{"formula": "F diffusion along the coherent interface of Ir(111) with Ru(0001)", "case": "matched at 1:1 surface cells, rotated by 0°, Ru strained by 0.5% and 0.5%", "xc": "GGA-PBEsol", "remark": "the same calculation in r2SCAN missed its lab check; an idealized interface", "migration energy of the F–vacancy pair on Ir sites along [-101] [eV]": 2.49, "migration energy of the F–vacancy pair on Ir sites along [1-21] [eV]": 2.49, "E_m of interstitial F along [-101] [eV]": 1.01, "E_m of interstitial F along [1-21] [eV]": 1.01}